DFT results

* PdIr3Se8 (space group C2/m), 193Ir Mössbauer spectrum: r²SCAN+rVV10 mean isomer shift δ with respect to metallic iridium -0.35 mm/s
* NiRhIr2 (space group Pmm2), 193Ir Mössbauer spectrum: r²SCAN mean isomer shift δ with respect to metallic iridium 0.54 mm/s
* FeIr3 (space group P4/mmm), 193Ir Mössbauer spectrum: r²SCAN mean isomer shift δ with respect to metallic iridium 0.23 mm/s
* Co-Rh-Ir compound CoRh4Ir5 (space group P4/mmm), 193Ir Mössbauer spectrum: r²SCAN mean isomer shift δ with respect to metallic iridium 0.48 mm/s
* Gd2Ir3Al9 (space group Cmcm), 193Ir Mössbauer spectrum: r²SCAN mean isomer shift δ with respect to metallic iridium 0.40 mm/s
* Ir3Ga (space group I4/mmm), 193Ir Mössbauer spectrum: r²SCAN mean isomer shift δ with respect to metallic iridium -0.36 mm/s
* Ir-Pd-Al compound Ir4PdAl5 (space group P4/mmm), 193Ir Mössbauer spectrum: r²SCAN mean isomer shift δ with respect to metallic iridium -0.37 mm/s
* Rh13Ir3 (space group Amm2), 193Ir Mössbauer spectrum: r²SCAN mean isomer shift δ with respect to metallic iridium 0.58 mm/s
* barium magnesium iridium silicide Ba2MgIr4Si4 (space group Cmcm), 193Ir Mössbauer spectrum: r²SCAN mean isomer shift δ with respect to metallic iridium 0.33 mm/s
* Sr2RhIr3Ga4 (space group P-4m2), 193Ir Mössbauer spectrum: r²SCAN mean isomer shift δ with respect to metallic iridium 0.72 mm/s
* lanthanum zirconium iridium germanide La2ZrIr3Ge4 (space group P-4m2), 193Ir Mössbauer spectrum: r²SCAN mean isomer shift δ with respect to metallic iridium 0.41 mm/s
* calcium iridium germanide Ca2Ir3Ge5 (space group Ibam), 193Ir Mössbauer spectrum: r²SCAN mean isomer shift δ with respect to metallic iridium -0.05 mm/s
* calcium iridium silicide CaIr2Si (space group I41/amd), 193Ir Mössbauer spectrum: r²SCAN mean isomer shift δ with respect to metallic iridium 1.16 mm/s
* Sc-Hf-Ir-Zn compound ScHf2Ir4Zn (space group R-3m), 193Ir Mössbauer spectrum: r²SCAN mean isomer shift δ with respect to metallic iridium 0.67 mm/s
* Sr-Ir-Ag-Sn compound Sr2Ir3AgSn4 (space group P-4m2), 193Ir Mössbauer spectrum: r²SCAN mean isomer shift δ with respect to metallic iridium 0.11 mm/s
* Hf-Ir-In compound HfIrIn (space group P-62m), 193Ir Mössbauer spectrum: r²SCAN mean isomer shift δ with respect to metallic iridium 0.37 mm/s
* lanthanum iridium platinum arsenide La2Ir3PtAs4 (space group P-4m2), 193Ir Mössbauer spectrum: r²SCAN mean isomer shift δ with respect to metallic iridium -0.30 mm/s
* magnesium iridium silicide Mg3Ir5Si2 (space group P4/mbm), 193Ir Mössbauer spectrum: r²SCAN mean isomer shift δ with respect to metallic iridium -0.45 mm/s
* lanthanum iridium tin germanide La2Ir4SnGe3 (space group P-4m2), 193Ir Mössbauer spectrum: r²SCAN mean isomer shift δ with respect to metallic iridium 0.03 mm/s
* magnesium iridium boride MgIr3B4 (space group Cmcm), 193Ir Mössbauer spectrum: r²SCAN mean isomer shift δ with respect to metallic iridium -0.04 mm/s
* Ca-Ir-Al compound Ca6Ir7Al16 (space group Fm-3m), 193Ir Mössbauer spectrum: r²SCAN mean isomer shift δ with respect to metallic iridium 0.62 mm/s
* Y-Rh-Ir compound Y5RhIr4 (space group P4/mmm), 193Ir Mössbauer spectrum: r²SCAN mean isomer shift δ with respect to metallic iridium 1.41 mm/s
* Mn-Ru-Ir compound MnRu5Ir6 (space group Cmmm), 193Ir Mössbauer spectrum: r²SCAN mean isomer shift δ with respect to metallic iridium 0.76 mm/s
* La-Ir-Ga compound La3Ir4Ga7 (space group C2/m), 193Ir Mössbauer spectrum: r²SCAN mean isomer shift δ with respect to metallic iridium 0.79 mm/s